Simulation summary

According to r²SCAN, LaPb2TaO6 in C2/m, #12 has an a-axis lattice constant of 10.07 Å, a lattice parameter b of 5.904 Å, a c of 6.270 Å, a density of 8.859 g/cm3, an average nearest-neighbor distance of 2.128 Å and a conventional unit-cell parameter β of 123.4 degrees. As measured, unstrained MnTe (α, NiAs type, P63/mmc) has a density of 6.062 g/cm³ (298 K, X-ray unit cell volume). At the GGA-PBEsol level, MnTe in Cmcm, #63 (+1.5% biaxial strain in the (001) plane) shows an a-axis lattice constant of 3.989 Å, a lattice parameter b of 7.458 Å, a c of 5.808 Å, a density of 7.016 g/cm3, an average nearest-neighbor distance of 2.770 Å and a shortest Te–neighbor distance in the first coordination shell of 2.770 Å. Measurements on Ge (Fd-3m) find a = 5.658 Å (298 K) and a density of 5.32 g/cm³ (α). According to r²SCAN, Ge-I has an a-axis lattice constant of 5.679 Å, a density of 5.269 g/cm3 and an average nearest-neighbor distance of 2.459 Å. When unstrained Se (grey, hexagonal (A8), P3121) is measured, a = 4.364, c = 4.959 Å (293 K). When unstrained Se (hexagonal chains, P3121) is measured, the density is 4.81 g/cm³ (298 K). According to PBE+D3(BJ), trigonal Se in P3_221, #154 (-2.25% uniaxial strain along [11-20]) has an a-axis lattice constant of 4.058 Å, a c of 5.156 Å, a density of 5.431 g/cm3, an average nearest-neighbor distance of 2.447 Å, a shortest Se–neighbor distance in the first coordination shell of 2.444 Å and a longest Se–neighbour distance in the first coordination sphere of 2.451 Å. According to GGA-PBE, GaAlN2 in P3m1 (-1.2% biaxial strain in the (0001) plane) has an a-axis lattice constant of 3.134 Å, a c of 20.68 Å, a density of 4.710 g/cm3, an average nearest-neighbor distance of 1.914 Å, a shortest Ga–neighbor distance in the first coordination shell of 1.934 Å and a longest Ga–neighbour distance in the first coordination sphere of 1.981 Å. According to GGA-PBEsol, LaAl2BO6 in R32, #155 has an a-axis lattice constant of 4.977 Å, a c of 13.92 Å, a density of 5.000 g/cm3 and an average nearest-neighbor distance of 1.706 Å. In experiments on MnSe (cubic, Fm-3m), the density is 5.45 g/cm³ (298 K). According to LDA, MnSe in Pmc21 has an a-axis lattice constant of 3.947 Å, a lattice parameter b of 6.601 Å, a c of 6.610 Å, a density of 5.164 g/cm3, an average nearest-neighbor distance of 2.399 Å and a shortest Se–neighbor distance in the first coordination shell of 2.399 Å. At the GGA-PBEsol level, Co4HfZrSi4 in C2/m, #12 (-3% uniaxial strain along [100]) shows an a-axis lattice constant of 9.962 Å, a lattice parameter b of 3.742 Å, a c of 7.445 Å, a density of 7.897 g/cm3, an average nearest-neighbor distance of 2.332 Å and a shortest Co–neighbor distance in the first coordination shell of 2.202 Å. At the GGA-PBEsol level, LaBiAl2O6 in R32, #155 shows an a-axis lattice constant of 5.356 Å, a c of 13.00 Å, a density of 7.679 g/cm3 and an average nearest-neighbor distance of 2.007 Å. According to PBE+D3(BJ), WMoSe3Te in P3m1, #156 has an a-axis lattice constant of 3.331 Å, a c of 13.01 Å, a density of 8.557 g/cm3, an average nearest-neighbor distance of 2.566 Å, a shortest W–neighbor distance in the first coordination shell of 2.545 Å and a longest W–neighbour distance in the first coordination sphere of 2.547 Å. According to GGA-PBEsol, KLaTi2O6 in P4/mmm, #123 (+2.4% biaxial strain in the (001) plane) has an a-axis lattice constant of 3.980 Å, a c of 7.688 Å, a density of 5.042 g/cm3, an average nearest-neighbor distance of 2.110 Å, a shortest K–neighbor distance in the first coordination shell of 2.814 Å and a longest K–neighbour distance in the first coordination sphere of 2.892 Å. At the r²SCAN level, IrPtNi2Si4 in Pm (-0.5% uniaxial strain along [001]) shows an a-axis lattice constant of 5.291 Å, a lattice parameter b of 3.489 Å, a c of 5.805 Å, a density of 9.561 g/cm3, an average nearest-neighbor distance of 2.347 Å and a shortest Ir–neighbor distance in the first coordination shell of 2.322 Å. According to GGA-PBEsol, GeSi2 in Imma, #74 (at 3 GPa) has an a-axis lattice constant of 3.859 Å, a lattice parameter b of 11.58 Å, a c of 5.455 Å, a density of 3.509 g/cm3, an average nearest-neighbor distance of 2.347 Å and a shortest Si–neighbor distance in the first coordination shell of 2.330 Å. According to GGA-PBE, Y3Co2Sn5Ge2 in Cmmm has an a-axis lattice constant of 4.625 Å, a lattice parameter b of 26.70 Å and a c of 4.258 Å. Experiment gives Ta0.5Hf0.5C (alloy, rock salt, Fm-3m) at ambient pressure a density of 13.6 g/cm³ (X-ray diffraction). At the GGA-PBE level, HfTaC2 in P4/mmm, #123 (at 10 GPa) shows an a-axis lattice constant of 3.190 Å, a c of 4.491 Å, a density of 13.94 g/cm3, an average nearest-neighbor distance of 2.245 Å, a shortest Ta–neighbor distance in the first coordination shell of 2.245 Å and a longest Ta–neighbour distance in the first coordination sphere of 2.255 Å. According to GGA-PBEsol, ZrWTe8 in P422 (+2% biaxial strain in the (110) plane) has an a-axis lattice constant of 6.516 Å, a c of 7.019 Å, a density of 7.224 g/cm3, an average nearest-neighbor distance of 2.848 Å, a shortest Zr–neighbor distance in the first coordination shell of 2.959 Å and a longest Zr–neighbour distance in the first coordination sphere of 2.965 Å.